Calculated properties

r2SCAN+rVV10 predicts that SnO2(110) (rutile), originally bare, carrying 1.6 adsorbed H per nm² (surface unit cell of 1.29 nm²) (remark: electrons probably enter the slab's conduction band, so it's sensitive to the cell and method; sensitive to the slab's thickness) has a ΔV_vac relative to the unmodified surface, referenced to the bulk-like potential in the slab interior of -1.50 eV.
RPBE//r2SCAN+rVV10 gives Ge(100)-(2×1)-Cl with Cl–Ge–Ge–Cl dimers, after uptake of 18.8 O per nm² (surface unit cell of 1.28 nm²) (remark: a rebuilt layer, which a real surface needn't reach; r2SCAN+rVV10 missed its lab check on level shifts) a ΔV_vac relative to the unmodified surface, referenced to the bulk-like potential in the slab interior of -0.20 eV.
HSE06//r2SCAN+rVV10 predicts that hydroxylated bixbyite Y2O3(111) (3.1 bridging OH nm⁻²) after exchange of 1.0 OH nm⁻² for Br (surface unit cell of 1.94 nm²) has a ΔV_vac relative to the unmodified surface, referenced to the bulk-like potential in the slab interior of 0.80 eV.
RPBE//r2SCAN+rVV10 gives F-covered InP(110) at a coverage of 2.7 F atoms/nm², starting from the clean surface (surface unit cell of 1.47 nm²) (remark: a rebuilt layer, which a real surface needn't reach; r2SCAN+rVV10 missed its lab check on level shifts) a ΔV_vac relative to the unmodified surface, referenced to the bulk-like potential in the slab interior of 1.03 eV.
HSE06//r2SCAN+rVV10 gives originally adsorbate-free amorphous Al2O3 following oxygen-to-fluorine exchange (5.4 O removed per nm², 2 F added per O removed) (surface unit cell of 1.11 nm²) (remark: a rebuilt layer, which a real surface needn't reach; one patch of a glass that a learned potential made; the slab may be too thin) a ΔV_vac relative to the unmodified surface, referenced to the bulk-like potential in the slab interior of 1.75 eV.
RPBE//r2SCAN+rVV10 predicts that GaN(10-10) whose top Ga and N atoms carry one NH2 and one H respectively, after adsorbing 4.1 HCl per nm² (surface unit cell of 0.99 nm²) has a ΔV_vac relative to the unmodified surface, referenced to the bulk-like potential in the slab interior of 2.41 eV.
RPBE//r2SCAN+rVV10 predicts that initially bare Si(111), with adatoms and rest atoms (2×2), after adsorbing 2.0 HF per nm² (1.53 nm² cell) (remark: a rebuilt layer, which a real surface needn't reach; r2SCAN+rVV10 missed its lab check on level shifts) has a ΔV_vac relative to the unmodified surface, referenced to the bulk-like potential in the slab interior of 0.27 eV.
r2SCAN+rVV10 predicts that a rearranged amorphous SiO2 surface with free OH at an adsorbed HF coverage of 1.4 nm⁻² (surface unit cell of 1.45 nm²) (remark: a rebuilt layer, which a real surface needn't reach; one patch of a glass that a learned potential made) has a ΔV_vac relative to the unmodified surface, referenced to the bulk-like potential in the slab interior of 0.07 eV.
RPBE//r2SCAN+rVV10 gives initially bare Si0.5Ge0.5(100)-p(2×2) with buckled dimers after adsorption of 9.8 Br per nm² (surface unit cell of 1.23 nm²) (remark: a rebuilt layer, which a real surface needn't reach; one random arrangement of the alloy; r2SCAN+rVV10 missed its lab check on level shifts) a ΔV_vac relative to the unmodified surface, referenced to the bulk-like potential in the slab interior of 0.42 eV.
r2SCAN+rVV10 predicts that diamond(111), with one H on each top C atom, after replacing 9.1 H per nm² by Cl (0.88 nm² cell) (remark: this method missed its lab check on level shifts) has a ΔV_vac relative to the unmodified surface, referenced to the bulk-like potential in the slab interior of 2.27 eV.
RPBE//r2SCAN+rVV10 gives initially bare GaAs(110), after adsorbing 3.0 H per nm² (1.35 nm² cell) (remark: r2SCAN+rVV10 missed its lab check on level shifts) a ΔV_vac relative to the unmodified surface, referenced to the bulk-like potential in the slab interior of -0.05 eV.
HSE06//r2SCAN+rVV10 predicts that H/β-Si3N4(10-10) (3.0 adatoms per nm² on the initially bare surface) (surface unit cell of 1.32 nm²) (remark: a rebuilt layer, which a real surface needn't reach) has a ΔV_vac relative to the unmodified surface, referenced to the bulk-like potential in the slab interior of -0.77 eV.
rev-vdW-DF2//r2SCAN+rVV10 predicts that the clean hexagonal La2O3(0001) surface after substitution of 3.3 O nm⁻² by 2 F each (surface unit cell of 1.20 nm²) (remark: a rebuilt layer, which a real surface needn't reach) has a ΔV_vac relative to the unmodified surface, referenced to the bulk-like potential in the slab interior of -0.36 eV.
RPBE//r2SCAN+rVV10 predicts that H-terminated 4H-SiC(0001) (one H per top Si) with 12.2 H per nm² replaced by Br (surface unit cell of 0.98 nm²) (remark: a rebuilt layer, which a real surface needn't reach; on the hexagonally stacked one of this polytype's two terraces; r2SCAN+rVV10 missed its lab check on level shifts) has a ΔV_vac relative to the unmodified surface, referenced to the bulk-like potential in the slab interior of -0.06 eV.
HSE06//r2SCAN+rVV10 predicts that TiO2-terminated tetragonal SrTiO3(001), initially bare, with 0.8 O per nm² each replaced by 2 Br (surface unit cell of 1.21 nm²) has a ΔV_vac relative to the unmodified surface, referenced to the bulk-like potential in the slab interior of 0.92 eV.
rev-vdW-DF2//r2SCAN+rVV10 predicts that a rearranged configuration of clean monoclinic ZrO2(001) after HCl adsorption at 5.6 molecules/nm² (surface unit cell of 1.07 nm²) (remark: a rebuilt layer, which a real surface needn't reach) has a ΔV_vac relative to the unmodified surface, referenced to the bulk-like potential in the slab interior of 0.17 eV.
r2SCAN+rVV10 gives fluorinated wurtzite-phase ZnO(10-10) in a rearranged configuration with surface fluorine, at an adsorbed HF loading of 1.5/nm² (surface unit cell of 1.34 nm²) (remark: a rebuilt layer, which a real surface needn't reach) a ΔV_vac relative to the unmodified surface, referenced to the bulk-like potential in the slab interior of -0.25 eV.
RPBE//r2SCAN+rVV10 predicts that WO3(001) (monoclinic, initially bare) after O → S substitution at 5.5 nm⁻² (surface unit cell of 1.08 nm²) has a ΔV_vac relative to the unmodified surface, referenced to the bulk-like potential in the slab interior of -0.67 eV.
HSE06//r2SCAN+rVV10 gives rutile GeO2 with 0.9 substitutions per nm² (2 Br for one O) on its originally clean (110) facet (surface unit cell of 1.07 nm²) (remark: sensitive to the slab's thickness) a ΔV_vac relative to the unmodified surface, referenced to the bulk-like potential in the slab interior of -0.08 eV.
r2SCAN+rVV10 gives AlN(0001), with OH on three in four of the top Al atoms and H2O on the rest, after adsorbing 8.0 HCl per nm² (1.00 nm² cell) (remark: a rebuilt layer, which a real surface needn't reach; the polar slab has an unscreened field; the starting surface has a lower form) a ΔV_vac relative to the unmodified surface, referenced to the bulk-like potential in the slab interior of 1.52 eV.
r2SCAN+rVV10 gives HF/fluorinated anatase TiO2(001) at 4.7 HF per nm², with 4.7 terminal F per nm² (surface unit cell of 1.28 nm²) (remark: a rebuilt layer, which a real surface needn't reach) a ΔV_vac relative to the unmodified surface, referenced to the bulk-like potential in the slab interior of -0.67 eV.
HSE06//r2SCAN+rVV10 predicts that initially clean Cu2O(111) with 0.8 adsorbed HCl molecules per nm² (surface unit cell of 1.24 nm²) (remark: a rebuilt layer, which a real surface needn't reach) has a ΔV_vac relative to the unmodified surface, referenced to the bulk-like potential in the slab interior of 0.02 eV.
RPBE//r2SCAN+rVV10 predicts that the HCl/α-MoO3(010) adsorption system (5.4 molecules nm⁻², initially clean surface) (surface unit cell of 1.29 nm²) (remark: a rebuilt layer, which a real surface needn't reach; the slab may be too thin) has a ΔV_vac relative to the unmodified surface, referenced to the bulk-like potential in the slab interior of -0.40 eV.